First-principles data

| compound | case | theory | remark | core-level Ga 2p3/2 binding energy (from the vacuum level of the adsorbate-free surface, calibrated to one measured line) [eV] |
|---|---|---|---|---|
| bare amorphous InGaZnO4 | surface Ga atom (bonded to 4 O, and to N of the adsorbate; 1.7 Å below the adsorbate-free surface's top heavy atom) beside intact adsorbed HfCp(NMe2)3, coverage 0.86 per nm² | PBEsol ΔSCF on r2SCAN+rVV10 geometries | its lab check passed, but had no case like this; one small patch, and a learned potential made the glass; its calibration, in a metal, may not carry over | 1122.57 |